formula	system	functional	remark	result
hydroxylated (010) surface of β-Ga₂O₃ with terminal and bridging OH densities of 5.8 and 5.8 nm⁻², respectively	reaction O-In(acac)2* + H2O → O-In(OH)(acac)* + Hacac (co-reactant's ligand exchange; following O-H* + In(acac)3 → O-In(acac)2* + Hacac; the grafted In is bonded to one O and two OH of the surface), surface cell area 1.37 nm²	transition-state theory on RPBE//r2SCAN+rVV10	r2SCAN+rVV10 missed its lab check on barriers; a higher saddle may lie on the way; a lower path may exist; the barrier may be largely the molecule's release from another site; the reference surface relaxed to a lower form; this method's largest rise lies between other states	log10 k (s⁻¹) for barrier crossing from the adsorbed state, 300 °C -0.4; log10 k (s⁻¹) for barrier crossing from the adsorbed state, 400 °C 1.6
Si(001)-2×1 slab with Ge as its top layer and no other adsorbates	reaction Ga(C2H5)2* → GaC2H5* + H* + C2H4(g) (β-hydride elimination; the group's β H atom goes to a surface Ge atom that is three or more bonds from its site) at the two atoms of one dimer (Ge-Ga(C2H5)2 and Ge-H), 2.36 nm² surface cell	transition-state theory on RPBE//r2SCAN+rVV10	not checked against measurements; the surface rearranged as it relaxed	log₁₀(k/s⁻¹) for barrier crossing at 400 °C 6.3; log₁₀(k/s⁻¹) for barrier crossing at 600 °C 7.7; log₁₀(k/s⁻¹) for barrier crossing at 800 °C 8.6; log₁₀(k/s⁻¹) for barrier crossing at 1000 °C 9.2
a-SiO₂ surface at a coverage of 4.1 F nm⁻²	etch step (*O)3SiF + HF(g) + NH3(g) → (*O)2SiF2 + *OH + NH3(g) (HF breaking the Si-O back bond, with NH3 as the proton's relay), at the Si atom initially bonded to one F (1.56 Å) and three O (1.61, 1.62, 1.64 Å), 1.64 Å bond cleaved, 1.45 nm² surface cell	transition-state theory on rev-vdW-DF2//r2SCAN+rVV10	r2SCAN+rVV10 missed its lab check on barriers; one patch of a glass that a learned potential made; one site of one small amorphous model; the surface is metastable, as it has a lower form	log₁₀ of the surface reaction rate constant k (s⁻¹) from the adsorbed state at 25 °C 6.2; log₁₀ of the surface reaction rate constant k (s⁻¹) from the adsorbed state at 250 °C 9.2; log₁₀ of the surface reaction rate constant k (s⁻¹) from the adsorbed state at 600 °C 10.8
monoclinic ZrO₂(001) bearing 7.5 bridging OH per nm² (hydroxylated)	reaction O-H* + ZnEt2 → O-ZnEt* + C2H6 (first ligand exchange), 1.07 nm² surface cell	transition-state theory on r2SCAN+rVV10	this method missed its lab check on barriers	log10 k for the surface reaction of the adsorbed reactant (k in s⁻¹, 100 °C) 6.5; log10 k for the surface reaction of the adsorbed reactant (k in s⁻¹, 200 °C) 7.8; log10 k for the surface reaction of the adsorbed reactant (k in s⁻¹, 300 °C) 8.6; log10 k for the surface reaction of the adsorbed reactant (k in s⁻¹, 400 °C) 9.2
bare InP(110)	reaction MeOH → OMe* + H* (dissociative adsorption), 1.47 nm² cell	transition-state theory on r2SCAN+rVV10	this method missed its lab check on barriers	log10 k (s⁻¹) for barrier crossing from the adsorbed state, 400 °C 3.1
β-Si₃N₄(0001) terminated with 6.0 NH₂ and 6.0 NH groups per nm²	reaction N-SiI3* + NH3 → N-SiI2(NH2)* + HI (co-reactant's ligand exchange; following N-H* + SiI4 → N-SiI3* + HI; the grafted Si is bonded to one NH of the surface), 1.50 nm² surface cell	transition-state theory on r2SCAN+rVV10	this method missed its lab check on barriers	log10 k for the surface reaction of the adsorbed reactant (k in s⁻¹, 300 °C) 8.0; log10 k for the surface reaction of the adsorbed reactant (k in s⁻¹, 400 °C) 8.7
(0001)-oriented α-Al₂O₃ with a hydroxylated surface, 15.3 bridge-bonded OH per nm²	reaction O-H* + Ga2Cl6 → O-Ga2Cl5* + HCl (first ligand exchange), surface cell area 1.37 nm²	transition-state theory on r2SCAN+rVV10	this method missed its lab check on barriers; a barrierless path may exist; a higher saddle may lie on the way; the products lie above the transition state	log10 k (s⁻¹) for barrier crossing from the adsorbed state, 100 °C -1.0; log10 k (s⁻¹) for barrier crossing from the adsorbed state, 200 °C 2.0; log10 k (s⁻¹) for barrier crossing from the adsorbed state, 300 °C 4.0; log10 k (s⁻¹) for barrier crossing from the adsorbed state, 400 °C 5.4
clean Pd(111)	reaction WCl5 → WCl4* + Cl* (dissociative adsorption), surface cell area 1.05 nm²	transition-state theory on rev-vdW-DF2//r2SCAN+rVV10	r2SCAN+rVV10 missed its lab check on barriers; its electronic state is in doubt	log10 k (s⁻¹) for barrier crossing from the adsorbed state, 100 °C 11.3; log10 k (s⁻¹) for barrier crossing from the adsorbed state, 200 °C 11.6; log10 k (s⁻¹) for barrier crossing from the adsorbed state, 300 °C 11.8; log10 k (s⁻¹) for barrier crossing from the adsorbed state, 400 °C 12.0